Computed values

Q: What does r2SCAN+rVV10 give for AgBr2Li (No. 115)?
A: The electric field gradient Vzz at Br is -6.24 ×10²¹ V/m², the EFG asymmetry parameter η at the Br site is 0.56, the Br quadrupolar coupling magnitude is 46.6 MHz and the max. NQR freq. (Br) is 24.5 MHz.

Task: estimate the r2SCAN result for InMg2Pd8 (No. 12).
Answer: electric field gradient Vzz at Mg -0.34 ×10²¹ V/m², EFG asymmetry parameter η at the Mg site 0.28, Mg quadrupolar coupling magnitude 1.65 MHz, max. NQR freq. (Mg) 0.487 MHz, electric field gradient Vzz at In -3.26 ×10²¹ V/m² and EFG asymmetry parameter η at the In site 0.97

Q: What does r2SCAN+rVV10 give for As2GaK2Na (No. 72)?
A: The electric field gradient Vzz at As is -14.4 ×10²¹ V/m², the EFG asymmetry parameter η at the As site is 0.18, the As quadrupolar coupling magnitude is 108 MHz and the max. NQR freq. (As) is 54.5 MHz.

Q: What does r2SCAN give for BaGa12Ge4 (Im-3)?
A: The electric field gradient Vzz at Ba is 0.00 ×10²¹ V/m², the electric field gradient Vzz at Ga is -5.94 ×10²¹ V/m², the EFG asymmetry parameter η at the Ga site is 0.05, the Ga quadrupolar coupling magnitude is 24.6 MHz, the max. NQR freq. (Ga) is 12.3 MHz and the electric field gradient Vzz at Ge is 1.51 ×10²¹ V/m².

Task: estimate the r2SCAN result for F6LiMgPd (No. 102).
Answer: electric field gradient Vzz at Li -0.101 ×10²¹ V/m², EFG asymmetry parameter η at the Li site 0.23, Li quadrupolar coupling magnitude 0.098 MHz, max. NQR freq. (Li) 0.049 MHz, electric field gradient Vzz at Mg -1.26 ×10²¹ V/m² and EFG asymmetry parameter η at the Mg site 0.70

Q: What does r2SCAN give for FeNiZr6 (No. 38)?
A: The electric field gradient Vzz at Fe is 4.48 ×10²¹ V/m², the EFG asymmetry parameter η at the Fe site is 0.45, the electric field gradient Vzz at Ni is 6.51 ×10²¹ V/m², the EFG asymmetry parameter η at the Ni site is 0.31, the Ni quadrupolar coupling magnitude is 25.5 MHz and the max. NQR freq. (Ni) is 12.9 MHz.

Q: What does r2SCAN give for MgNi2Zn2 (No. 127)?
A: The electric field gradient Vzz at Mg is 1.48 ×10²¹ V/m², the EFG asymmetry parameter η at the Mg site is 0.00, the Mg quadrupolar coupling magnitude is 7.10 MHz, the max. NQR freq. (Mg) is 2.13 MHz, the electric field gradient Vzz at Ni is -1.39 ×10²¹ V/m² and the EFG asymmetry parameter η at the Ni site is 0.23.

Task: estimate the r2SCAN result for CoSc3 (No. 19).
Answer: electric field gradient Vzz at Co 5.95 ×10²¹ V/m², EFG asymmetry parameter η at the Co site 0.53, Co quadrupolar coupling magnitude 60.4 MHz and max. NQR freq. (Co) 12.6 MHz

Q: What does r2SCAN+U give for CrNaO6Ti2 (No. 15)?
A: The electric field gradient Vzz at Na is -1.41 ×10²¹ V/m², the EFG asymmetry parameter η at the Na site is 0.85, the Na quadrupolar coupling magnitude is 3.55 MHz, the max. NQR freq. (Na) is 1.97 MHz, the electric field gradient Vzz at Cr is 0.70 ×10²¹ V/m² and the EFG asymmetry parameter η at the Cr site is 0.70.

Q: What does r2SCAN give for Co2CrMn (No. 123)?
A: The electric field gradient Vzz at Cr is -1.15 ×10²¹ V/m², the EFG asymmetry parameter η at the Cr site is 0.00, the Cr quadrupolar coupling magnitude is 4.16 MHz, the max. NQR freq. (Cr) is 2.08 MHz, the electric field gradient Vzz at Mn is -0.91 ×10²¹ V/m² and the EFG asymmetry parameter η at the Mn site is 0.00.

Task: estimate the r2SCAN result for Mg2Ru5B4 (Pbam).
Answer: electric field gradient Vzz at Mg 1.43 ×10²¹ V/m², EFG asymmetry parameter η at the Mg site 0.67, Mg quadrupolar coupling magnitude 6.89 MHz and max. NQR freq. (Mg) 1.92 MHz

Q: What does r2SCAN give for B4O7Yb (No. 31)?
A: The electric field gradient Vzz at Yb is 7.46 ×10²¹ V/m² and the EFG asymmetry parameter η at the Yb site is 0.78.

Task: estimate the r2SCAN result for ScZrIr6 (P4/mmm).
Answer: electric field gradient Vzz at Sc 0.25 ×10²¹ V/m², EFG asymmetry parameter η at the Sc site 0.00, Sc quadrupolar coupling magnitude 1.31 MHz, max. NQR freq. (Sc) 0.280 MHz, electric field gradient Vzz at Zr -0.43 ×10²¹ V/m² and EFG asymmetry parameter η at the Zr site 0.00

Q: What does r2SCAN give for LiAc2PuS5 (Cmc21)?
A: The electric field gradient Vzz at Li is 0.147 ×10²¹ V/m², the EFG asymmetry parameter η at the Li site is 0.41, the Li quadrupolar coupling magnitude is 0.142 MHz and the max. NQR freq. (Li) is 0.073 MHz.

Task: estimate the r2SCAN+rVV10 result for FrNaS (P4/nmm).
Answer: electric field gradient Vzz at Fr 2.76 ×10²¹ V/m², EFG asymmetry parameter η at the Fr site 0.00, electric field gradient Vzz at Na 0.53 ×10²¹ V/m², EFG asymmetry parameter η at the Na site 0.00, Na quadrupolar coupling magnitude 1.32 MHz and max. NQR freq. (Na) 0.662 MHz

Q: What does r2SCAN+rVV10 give for beta-NaOH·4H2O?
A: The electric field gradient Vzz at Na is 0.44 ×10²¹ V/m², the EFG asymmetry parameter η at the Na site is 0.78, the Na quadrupolar coupling magnitude is 1.11 MHz and the max. NQR freq. (Na) is 0.609 MHz.

Q: What does r2SCAN give for Co8Sc3Zr (No. 160)?
A: The electric field gradient Vzz at Zr is -0.16 ×10²¹ V/m², the EFG asymmetry parameter η at the Zr site is 0.00, the Zr quadrupolar coupling magnitude is 0.695 MHz and the max. NQR freq. (Zr) is 0.208 MHz.

Q: What does r2SCAN give for IrNb2Ni2 (No. 127)?
A: The electric field gradient Vzz at Nb is 1.70 ×10²¹ V/m², the EFG asymmetry parameter η at the Nb site is 0.93, the Nb quadrupolar coupling magnitude is 13.1 MHz, the max. NQR freq. (Nb) is 2.03 MHz, the electric field gradient Vzz at Ni is 6.78 ×10²¹ V/m² and the EFG asymmetry parameter η at the Ni site is 0.39.

Task: estimate the r2SCAN result for PdSn2Sr (No. 63).
Answer: electric field gradient Vzz at Sr 2.79 ×10²¹ V/m², EFG asymmetry parameter η at the Sr site 0.38, Sr quadrupolar coupling magnitude 20.6 MHz, max. NQR freq. (Sr) 3.39 MHz, electric field gradient Vzz at Pd -3.07 ×10²¹ V/m² and EFG asymmetry parameter η at the Pd site 0.29

Task: estimate the r2SCAN result for Ca2Ga3PtZn4 (No. 115).
Answer: electric field gradient Vzz at Ca 0.52 ×10²¹ V/m², EFG asymmetry parameter η at the Ca site 0.51, Ca quadrupolar coupling magnitude 0.514 MHz and max. NQR freq. (Ca) 0.107 MHz

Q: What does r2SCAN give for Cd3F12LiRb4 (No. 229)?
A: The electric field gradient Vzz at Rb is -2.67 ×10²¹ V/m², the EFG asymmetry parameter η at the Rb site is 0.00, the Rb quadrupolar coupling magnitude is 8.62 MHz, the max. NQR freq. (Rb) is 4.31 MHz, the electric field gradient Vzz at Li is 0.00 ×10²¹ V/m² and the electric field gradient Vzz at Cd is -1.37 ×10²¹ V/m².

Task: estimate the r2SCAN result for As6Ca3Sc2Zr (No. 12).
Answer: electric field gradient Vzz at Sc -0.28 ×10²¹ V/m², EFG asymmetry parameter η at the Sc site 0.07, Sc quadrupolar coupling magnitude 1.48 MHz, max. NQR freq. (Sc) 0.316 MHz, electric field gradient Vzz at Zr -0.32 ×10²¹ V/m² and EFG asymmetry parameter η at the Zr site 0.16

Q: What does r2SCAN+U+rVV10 give for Cl8CuRb3Tl3 (No. 12)?
A: The electric field gradient Vzz at Cu is 21.3 ×10²¹ V/m², the EFG asymmetry parameter η at the Cu site is 0.04, the Cu quadrupolar coupling magnitude is 113 MHz and the max. NQR freq. (Cu) is 56.6 MHz.

Task: estimate the r2SCAN+rVV10 result for Ag2Bi2Ca (No. 63).
Answer: electric field gradient Vzz at Ca 0.10 ×10²¹ V/m², EFG asymmetry parameter η at the Ca site 0.79, Ca quadrupolar coupling magnitude 0.094 MHz and max. NQR freq. (Ca) 0.019 MHz

Task: estimate the r2SCAN result for YV2Ge2 (I4/mmm).
Answer: electric field gradient Vzz at Ge 8.00 ×10²¹ V/m², EFG asymmetry parameter η at the Ge site 0.00, Ge quadrupolar coupling magnitude 37.9 MHz and max. NQR freq. (Ge) 6.32 MHz

Task: estimate the r2SCAN+rVV10 result for AsCl5Rb2 (No. 107).
Answer: electric field gradient Vzz at Rb 1.27 ×10²¹ V/m², EFG asymmetry parameter η at the Rb site 0.26, Rb quadrupolar coupling magnitude 4.10 MHz, max. NQR freq. (Rb) 2.07 MHz, electric field gradient Vzz at As -10.6 ×10²¹ V/m² and EFG asymmetry parameter η at the As site 0.00

Q: What does r2SCAN give for Ca2Ge3Pd4Sn (No. 115)?
A: The electric field gradient Vzz at Ca is 0.76 ×10²¹ V/m², the EFG asymmetry parameter η at the Ca site is 0.34, the Ca quadrupolar coupling magnitude is 0.755 MHz, the max. NQR freq. (Ca) is 0.160 MHz, the electric field gradient Vzz at Sn is -16.3 ×10²¹ V/m² and the EFG asymmetry parameter η at the Sn site is 0.00.

Q: What does r2SCAN give for BaLa5S8 (No. 82)?
A: The electric field gradient Vzz at Ba is 3.65 ×10²¹ V/m², the EFG asymmetry parameter η at the Ba site is 0.00, the Ba quadrupolar coupling magnitude is 20.9 MHz and the max. NQR freq. (Ba) is 10.4 MHz.

Q: What does r2SCAN+rVV10 give for Ba6BiSb2I3 (C2/m)?
A: The electric field gradient Vzz at Bi is 11.9 ×10²¹ V/m², the EFG asymmetry parameter η at the Bi site is 0.08, the Bi quadrupolar coupling magnitude is 121 MHz, the max. NQR freq. (Bi) is 20.2 MHz, the electric field gradient Vzz at Sb is 5.12 ×10²¹ V/m² and the EFG asymmetry parameter η at the Sb site is 0.05.

Q: What does r2SCAN give for SrCuZn2 (R3m)?
A: The electric field gradient Vzz at Sr is -6.84 ×10²¹ V/m², the EFG asymmetry parameter η at the Sr site is 0.00, the Sr quadrupolar coupling magnitude is 50.5 MHz, the max. NQR freq. (Sr) is 8.41 MHz, the electric field gradient Vzz at Cu is 6.20 ×10²¹ V/m² and the EFG asymmetry parameter η at the Cu site is 0.00.

Task: estimate the r2SCAN result for Ga2MgPt4Y (No. 166).
Answer: electric field gradient Vzz at Ga 7.13 ×10²¹ V/m², EFG asymmetry parameter η at the Ga site 0.00, Ga quadrupolar coupling magnitude 29.5 MHz and max. NQR freq. (Ga) 14.7 MHz

Q: What does r2SCAN give for Ca2CuInRh (No. 44)?
A: The electric field gradient Vzz at Ca is -2.40 ×10²¹ V/m², the EFG asymmetry parameter η at the Ca site is 0.92, the Ca quadrupolar coupling magnitude is 2.37 MHz, the max. NQR freq. (Ca) is 0.462 MHz, the electric field gradient Vzz at Rh is -5.69 ×10²¹ V/m² and the EFG asymmetry parameter η at the Rh site is 0.88.